Calculated properties

O2Zr, vacancy-mediated titanium diffusion on the zirconium sublattice, monoclinic, q=-4 by RPA+ on HSE06's orbitals (remark: this method missed its lab check) => barrier height for migration in the [0 0 1] direction 2.39 eV
delta′-NNb (P6_3/mmc), (0001) slab, top layer half a layer of Nb, then N by r²SCAN => E_surf 3.25 J m-2
Co4Fe3Mn (Im-3m), neutral manganese vacancy defect, Mn-rich by r²SCAN (remark: ends as Co on Mn's site beside a vacancy of Co) => defect formation enthalpy ΔH_f 2.75 eV
Ca2Ge3O8 (C2/m), calcium vacancy defect by r2SCAN with HSE06 band edges => charge-state transition level (−/2−) referenced to the VBM 2.07 eV, charge-state transition level (−/2−) under the CBM 2.99 eV
F5V (Pnma), (100) slab, top layer 2 F (out of VF2), then half a layer of F, half a layer of F, V, V (out of VF2), F, 3 F, 3 F, F, VF2, V and 4 F by r2SCAN+rVV10 => perpendicular relaxation of the outermost fluorine atoms away from the slab's central plane -0.10 Å
CuInxAl1−xTe2 (x = 0.35) (I-42d), random alloy by HSE06 => computed band gap including spin-orbit coupling 1.57 eV, computed band gap bowing parameter 0.46 eV
CuGaSeTe (Cc), (110) slab, top layer Te, then Ga, from the bulk band edges by r2SCAN+rVV10 => EA 4.22 eV
B1 PbTe, lead interstitial, growth conditions giving the lowest defect formation energy by r2SCAN+rVV10 with HSE06 band edges (remark: further charges may be stable) => energy of formation for net charge +4 with the electron chemical potential at the VBM 0.73 eV, energy of formation for net charge +3 with the electron chemical potential at the VBM 0.67 eV, energy of formation for net charge +2 with the electron chemical potential at the VBM 0.55 eV, energy of formation for net charge +1 with the electron chemical potential at the VBM 1.65 eV, energy of formation for net charge 0 with the electron chemical potential at the VBM 2.53 eV